crystal & symmetry & system & theory & remark & result & observed \\
\hline
NbNi8 & - & (100) film, about 11 Å thick ({110} on the underlying cubic axes), with Cu for the outermost Ni & DFT-LDA & doubtful & workfunction 4.82 eV & - \\
monoclinic Pt$_{2}$Mg$_{5}$ & C2/c, #15 & - & r2SCAN meta-GGA & - & D(E) averaged from about 0.4 eV below to about 0.4 eV above E$_{F}$ 0.349 states/eV per atom & - \\
rhombohedral AlZn$_{2}$Au$_{4}$Mg & R$\bar{3}$m, #166 & Si$_{Al}$ center, on 1 of 4 sublattice sites & r2SCAN meta-GGA & - & energy of substitution 1.70 eV & - \\
monoclinic Zn$_{2}$Cd$_{2}$Mg$_{3}$O$_{7}$ & Cm, #8 & Cu$_{Mg}$ center (site 3 of 3), on 1 of 9 sublattice sites & HSE06 hybrid DFT & - & calculated max. energy gap near E$_{F}$ 2.283 eV; calculated ε(lowest unoccupied) − ε(highest occupied) 2.283 eV; net spin magnetic moment per cell 1 Bohr magnetons; largest local magnetic moment (spin contribution) 0.762 Bohr magnetons & - \\
Sr2Pd & - & (001) film, about 10 Å thick & PBEsol+SOC & - & workfunction 2.42 eV & - \\
rhombohedral RbCl & R3m, #160 & - & CAM-B3LYP & - & calculated max. energy gap near E$_{F}$ 8.924 eV; calculated ε(lowest unoccupied) − ε(highest occupied) 8.924 eV & RbCl (NaCl type, Fm-3m): band gap = 8.2 eV \\
orthorhombic ZnP$_{2}$ & Pna2$_{1}$, #33 & - & DFT (PBEsol) & - & ΔE$_{f}$ -0.24 eV per atom & ZnP2 (tetragonal, P41212): formation enthalpy = -101.7 kJ/mol (298 K) \\
triclinic Sn$_{4}$GaAu$_{5}$ & P1, #1 & - & r2SCAN+rVV10 & - & D(E) averaged from about 0.4 eV below to about 0.4 eV above E$_{F}$ 0.383 states/eV per atom & - \\
tetragonal HgTl$_{2}$GeTe$_{4}$(100) & I$\bar{4}$2m, #121 & 12.5-Å-thick slab & r2SCAN meta-GGA & - & calculated band gap 0.78 eV & - \\
beta-MoZnO$_{4}$ & - & Na$_{Mo}$ center, on 1 of 4 sublattice sites & DD-r2SCANH & - & calculated ε(lowest unoccupied) − ε(highest occupied) 0.590 eV; net spin magnetic moment per cell 5 Bohr magnetons; largest local magnetic moment (spin contribution) 1.025 Bohr magnetons & - \\
rhombohedral Mn$_{4}$As$_{6}$S$_{3}$ & R3m, #160 & Ge$_{As}$ center (site 2 of 4), on 1 of 12 sublattice sites & SCAN & doubtful: it includes the strain energy of another functional's geometry & energy of substitution 0.43 eV & - \\
tetragonal AlAg$_{2}$Pd$_{2}$ & I4/mmm, #139 & V$_{Ag}^{0}$ center, 25 atoms per supercell & DFT (PBEsol) & - & D(E) averaged from about 0.4 eV below to about 0.4 eV above E$_{F}$ 0.258 states/eV per atom & - \\
InGaS2 & C2/c & (010) surface, 11.9 Å film & r2SCAN+SOC & - & CBM depth below vacuum 5.29 eV & - \\
rhombohedral NiIr & R$\bar{3}$m, #166 & Pt$_{Ni}$ center, on 1 of 16 sublattice sites & DFT-LDA & doubtful: it includes the strain energy of another functional's geometry & energy of substitution 0.11 eV & - \\
trigonal NbTa$_{4}$VC$_{6}$ & P3m1, #156 & v$_{Nb}^{0}$ center, 48 atoms per supercell & DFT (PBEsol) & - & D(E) averaged from about 0.4 eV below to about 0.4 eV above E$_{F}$ 0.325 states/eV per atom & - \\
tetragonal Al$_{3}$Fe$_{4}$V & P4/mmm, #123 & Pt$_{Fe}$ center (14-fold site), on 1 of 16 sublattice sites & SCAN+rVV10 & doubtful & D(E) averaged from about 0.4 eV below to about 0.4 eV above E$_{F}$ 0.515 states/eV per atom; spin polarization P close to the Fermi level -12.55 %; net spin magnetic moment per cell 3.674 Bohr magnetons; largest local magnetic moment (spin contribution) 1.635 Bohr magnetons & - \\
Ir3Zn2 & R-3m & Au substituting for Zn, 1 in 14 & r2SCAN meta-GGA & - & unit-cell parameter a 2.745 angstrom; unit cell dimension c 32.23 angstrom; average distance from the impurity site to the 12 nearest atoms 2.737 angstrom; per-atom volume change ΔV/V$_{0}$ 0.819 % & - \\
Pd2Te2SeS & P21 & - & DFT (PBEsol) & - & D(E) averaged from about 0.4 eV below to about 0.4 eV above E$_{F}$ 0.433 states/eV per atom & - \\
monoclinic OsK$_{2}$Br$_{6}$(001) & C2/m, #12 & 11.9-Å-thick slab & PET-OMat-S (machine-learned potential) & - & surface formation energy 0.04 J/m^2 & - \\
rhombohedral InLu$_{3}$O$_{6}$ & R$\bar{3}$, #148 & - & r2SCAN meta-GGA & - & unit-cell parameter a 9.367 angstrom; unit cell dimension c 10.94 angstrom; crystallographic density D$_{x}$ 8.820 g/cm³; average nearest-neighbor distance ⟨d$_{NN}$⟩ 2.168 angstrom; average bond length from O to its 4 closest atoms 2.229 angstrom & - \\
Sn$_{5}$In & - & film, in (010) orientation,, t$_{film}$ ≈ 14 Å, surface ∥ parent {110}_tet & r2SCAN meta-GGA & - & workfunction 4.09 eV & - \\
orthorhombic VCaO$_{3}$(100) & - & 8.0-Å-thick slab & DFT (PBEsol) & doubtful & surface formation energy 1.21 J/m^2 & - \\
tetragonal HfSb$_{2}$ & I4/mcm, #140 & Ti$_{Hf}$ center, on 1 of 8 sublattice sites & GAM & doubtful: it includes the strain energy of another functional's geometry & energy of substitution -0.20 eV & - \\
trigonal BiGaCsH(11$\bar{2}$0) & P3m1, #156 & 11.3-Å-thick slab & MGGAC & - & ionisation energy 3.98 eV & - \\
monoclinic Nb$_{2}$FeO$_{6}$(001) & C2/m, #12 & 17.9-Å-thick slab & r2SCAN meta-GGA & - & surface formation energy 1.06 J/m^2 & - \\
triclinic ZrBr$_{2}$I$_{2}$ & P$\bar{1}$, #2 & V$_{Zr}^{0}$ center, 30 atoms per supercell & HSE06+D3(BJ) & - & calculated max. energy gap near E$_{F}$ 1.677 eV; calculated ε(lowest unoccupied) − ε(highest occupied) 1.677 eV & - \\
tetragonal CuSr$_{2}$ & I4/mcm, #140 & - & DFT (PBEsol) & without LO-TO splitting & top zone-centre optical mode 128 cm^-1 & - \\
rhombohedral PtY$_{2}$Te(11$\bar{2}$0) & R$\bar{3}$m, #166 & 4.1-Å-thick slab & PET-MAD-S 1.6 (machine-learned potential) & - & surface formation energy 0.92 J/m^2 & - \\
tetragonal CuRh$_{5}$(101) & P4/mmm, #123 & 10.4-Å-thick slab & r2SCAN meta-GGA & - & average nearest-neighbor distance ⟨d$_{NN}$⟩ 2.588 angstrom; height difference between the highest and lowest nuclei in the film 9.339 angstrom; closest atom–atom distance 2.537 angstrom & - \\
trigonal FeHf$_{6}$Se$_{2}$ & P31m, #157 & V$_{Se}^{0}$ center, 27 atoms per supercell & r2SCAN meta-GGA & - & D(E) averaged from about 0.4 eV below to about 0.4 eV above E$_{F}$ 0.740 states/eV per atom & - \\
B19 RhMo(100) & Pmma, #51 & 8.8-Å-thick slab & r2SCAN meta-GGA & - & workfunction 4.63 eV & - \\
NaF3 & R-3m & (11-20) surface, 7.4 Å film & r2SCAN meta-GGA & - & surface formation energy 0.27 J/m^2 & - \\